When a neutral Zn self-interstitial in Cd2ZnSSe2 in Pm (48-atom cell, from the pure elements) is calculated with DFT (PBEsol), the defect formation energy is 1.94 eV.

We ran hybrid DFT (HSE06) on a neutral In vacancy (site 1 of 2) in In2Ga2Al3N7 (indium gallium aluminum nitride) in R3m (42-atom cell, from the pure elements) (remark: doubtful: it includes the strain energy of another functional's geometry) and found that its defect formation energy is 5.82 eV.

When a neutral Rb vacancy (16-fold site) in Rb2NiAs2 (rubidium nickel arsenide) in Cmcm (30-atom cell, from the pure elements) is calculated with optB88-vdW (remark: doubtful: it includes the strain energy of another functional's geometry), the defect formation energy is 1.23 eV.

We ran PET-OMat-S+D3(BJ) (machine-learned potential) on a neutral interstitial Li atom in Y6CoI10 (yttrium cobalt iodide) in P-1 (34-atom cell, from the pure elements) and found that its defect formation energy is -0.71 eV.

When a neutral Ta self-interstitial in Ta2Mo2Se5Te3 in P3m1 (36-atom cell, from the pure elements) is calculated with DFT (r2SCAN) (remark: doubtful: it includes the strain energy of another functional's geometry), the defect formation energy is 1.83 eV.

We ran r2SCAN+rVV10 on a neutral Al vacancy in ScNiAlO4 (scandium nickel aluminum oxide) in Imma (28-atom cell, from the pure elements) (remark: not the ground state) and found that its defect formation energy is 10.29 eV.

We ran hybrid DFT (HSE06) on neutral Pd on the Ti site in intermetallic MgTiPd in P4/nmm (54-atom cell, from the pure elements) (remark: doubtful: it includes the strain energy of another functional's geometry) and found that its defect formation energy is 0.34 eV.

We ran hybrid DFT (HSE06) on a neutral O vacancy (next to 1 Nb) in La2NbO5 (lanthanum niobium oxide) in I4/m (32-atom cell, from the pure elements) (remark: doubtful: it includes the strain energy of another functional's geometry) and found that its defect formation energy is 4.68 eV.

When a neutral Mo vacancy (site 4 of 7) in intermetallic Ti3Mo13 in Amm2 (32-atom cell, Ti-rich) is calculated with MACE-MPA-0 (machine-learned potential), the defect formation energy is 3.20 eV.

We ran r2SCAN-L on a neutral interstitial N atom in Ce5Fe2B6 (cerium iron boride) in R-3m (52-atom cell, from the pure elements) (remark: doubtful: it includes the strain energy of another functional's geometry) and found that its defect formation energy is -1.94 eV.

We ran PET-OMat-S (machine-learned potential) on a neutral K vacancy in B1 potassium chloride (32-atom cell, K-rich) and found that its defect formation energy is 3.31 eV.

When a neutral Ga vacancy (site 3 of 6) in InGa6P3As4 in P1 (28-atom cell, from the pure elements) is calculated with PET-OMat-S (machine-learned potential), the defect formation energy is 3.18 eV.

When a neutral Ga vacancy in In2GaAlN4 (indium gallium aluminum nitride) in P-42m (32-atom cell, from the pure elements) is calculated with DFT (PBEsol), the defect formation energy is 7.44 eV.

We ran r2SCAN-L on a neutral Bi vacancy (site 2 of 2) in ZrPd12Bi3 in P4/mmm (32-atom cell, from the pure elements) (remark: doubtful: it includes the strain energy of another functional's geometry) and found that its defect formation energy is 1.05 eV.

When a neutral Ga vacancy in SrGaSi (strontium gallium silicide) in I4_1md (30-atom cell, from the pure elements) is calculated with hybrid DFT (HSE06) (remark: doubtful: it includes the strain energy of another functional's geometry), the defect formation energy is 0.96 eV.

We ran DFT (r2SCAN) on a neutral Ru vacancy (5-fold site) in LaRu2Sb2 (lanthanum ruthenium antimonide) in P4/nmm (30-atom cell, from the pure elements) and found that its defect formation energy is 0.13 eV.